Ca2RhIn8 [P4/mmm, #123], V_In (q = 0) (site 3 of 3), 33-atom supercell | N12 | electronic density of states near the Fermi level (within about 0.4 eV) 0.442 states/eV per atom